compound & symmetry & system & method & remark & result \\
\hline
N1 W2 & I4$_{1}$/amd & - & PBEsol on rescaled r²SCAN geometries & not checked against measurements & bulk ballistic conductance per unit area along [100] at room temperature 0.917 ×10¹⁵ S/m² \\
Al3 Hf1 & I4/mmm & D022 structure & r²SCAN & not checked against measurements & bulk ballistic conductance per unit area along [010] at room temperature 0.521 ×10¹⁵ S/m² \\
Al3Zr & I4/mmm & D023 structure & r²SCAN & not checked against measurements & bulk ballistic conductance per unit area along [1$\bar{1}$$\bar{1}$] at room temperature 0.313 ×10¹⁵ S/m² \\
HfN & Fm-3m & - & RPBE on rescaled r²SCAN geometries & not checked against measurements & bulk ballistic conductance per unit area along [10$\bar{1}$] at room temperature 1.13 ×10¹⁵ S/m² \\